ZrPt2In (Pm-3m) was studied in r2SCAN+SOC (remark: doubtful: it includes the strain energy of another functional's geometry), where its total energy with respect to the Fm-3m-ordered phase equals 45.46 meV/atom.
ScAgIn2 (P4/mmm) (P4/mmm-type order, 33% pairs of dissimilar atoms) was studied in r2SCAN (remark: doubtful: the cells may differ in a second way, such as a distortion that only some of them made, so their differences needn't come from the stated change), where its total energy with respect to the Fm-3m-ordered phase equals -41.87 meV/atom.
Within LDA, HgSnBi2 (Pm-3m) (remark: doubtful: it includes the strain energy of another functional's geometry) is found to have a total energy with respect to the Fm-3m-ordered phase of 32.36 meV/atom.
Sr2HgGe (P4/mmm) (P4/mmm-type order, 33% pairs of dissimilar atoms) was studied in HSE06 (remark: doubtful: it includes the strain energy of another functional's geometry), where its total energy with respect to the Fm-3m-ordered phase equals -43.79 meV/atom.
Within rMS-RPBEl, TiTa2Mo (P4/mmm) (remark: doubtful: it includes the strain energy of another functional's geometry) is found to have a total energy with respect to the Fm-3m-ordered phase of -20.54 meV/atom.
Within LDA+U, CrAlF6 (P4/mmm) (P4/mmm-type order, 33% pairs of dissimilar atoms) (remark: doubtful: it includes the strain energy of another functional's geometry) is found to have a total energy with respect to the Fm-3m-ordered phase of 18.05 meV/atom.
Within HSE06, Nb2MoAl (P4_2/mmc) (remark: doubtful: it includes the strain energy of another functional's geometry) is found to have a total energy with respect to the Fm-3m-ordered phase of -38.03 meV/atom.
RuCuZn2 (P4/mmm) was studied in rMS-RPBEl (remark: doubtful: it includes the strain energy of another functional's geometry), where its total energy with respect to the Fm-3m-ordered phase equals 4.033 meV/atom.
Ba2TlSbO6 (P4/mmm) (P4/mmm-type order, 33% pairs of dissimilar atoms) was studied in PBEsol, where its total energy with respect to the Fm-3m-ordered phase equals 57.82 meV/atom.
Sr2HgSn (P4/mmm) (P4/mmm-type order, 33% pairs of dissimilar atoms) was studied in LDA (remark: doubtful: it includes the strain energy of another functional's geometry), where its total energy with respect to the Fm-3m-ordered phase equals 78.67 meV/atom.
Within r2SCANh, Cs2LuInI6 (P4/mmm) (P4/mmm order with 33% unlike pairs) (remark: doubtful: it includes the strain energy of another functional's geometry) is found to have a total energy with respect to the Fm-3m-ordered phase of 95.05 meV/atom.
Within PET-OMat-S (machine-learned potential), Sr2ZrPdO6 (P4/mmm) (P4/mmm order with 33% unlike pairs) is found to have a total energy with respect to the Fm-3m-ordered phase of 61.26 meV/atom.
Cs2KTbCl6 (P4/mmm) (P4/mmm-type order, 67% pairs of dissimilar atoms) was studied in r2SCAN50 (remark: doubtful: it includes the strain energy of another functional's geometry), where its total energy with respect to the Fm-3m-ordered phase equals 373.5 meV/atom.
Within HSE06, Pb2HfNbO6 (P4/mmm) (P4/mmm order with 67% unlike pairs) (remark: doubtful: it includes the strain energy of another functional's geometry) is found to have a total energy with respect to the Fm-3m-ordered phase of 3.170 meV/atom.
Rh2AgGe (P4/mmm) (P4/mmm order with 33% unlike pairs) was studied in SCAN (remark: doubtful: it includes the strain energy of another functional's geometry), where its total energy with respect to the Fm-3m-ordered phase equals -100.3 meV/atom.
Within r2SCAN, Sr2AlNbO6 (P4/mmm) (P4/mmm-type order, 33% pairs of dissimilar atoms) is found to have a total energy with respect to the Fm-3m-ordered phase of 61.48 meV/atom.
K2TaAlO6 (P4/mmm) (P4/mmm-type order, 67% pairs of dissimilar atoms) was studied in MACE-MPA-0 (machine-learned potential), where its total energy with respect to the Fm-3m-ordered phase equals 21.90 meV/atom.
Within HSE06, Pb2AlTaO6 (P4/mmm) (P4/mmm-type order, 67% pairs of dissimilar atoms) is found to have a total energy with respect to the Fm-3m-ordered phase of 41.65 meV/atom.
Within HSE06, Ba2YAuO6 (P4/mmm) (P4/mmm-type order, 33% pairs of dissimilar atoms) (remark: doubtful: it includes the strain energy of another functional's geometry) is found to have a total energy with respect to the Fm-3m-ordered phase of 238.5 meV/atom.
MgNi2Ga (P4_2/mmc) was studied in optB86b-vdW (remark: doubtful: it includes the strain energy of another functional's geometry), where its total energy with respect to the Fm-3m-ordered phase equals 18.40 meV/atom.
Cs2PbHgCl6 (P4/mmm) (P4/mmm-type order, 67% pairs of dissimilar atoms) was studied in HSE06, where its total energy with respect to the Fm-3m-ordered phase equals 4.850 meV/atom.
Within LDA, NbWMn2 (P4/mmm) (P4/mmm-type order, 33% pairs of dissimilar atoms) (remark: doubtful: it includes the strain energy of another functional's geometry) is found to have a total energy with respect to the Fm-3m-ordered phase of 7.500 meV/atom.
Within PET-OMat-S (machine-learned potential), HfCo2Ga (P4/mmm) is found to have a total energy with respect to the Fm-3m-ordered phase of 76.83 meV/atom.
MgSnF6 (P4/mmm) (P4/mmm-type order, 67% pairs of dissimilar atoms) was studied in LDA (remark: doubtful: it includes the strain energy of another functional's geometry), where its total energy with respect to the Fm-3m-ordered phase equals 91.11 meV/atom.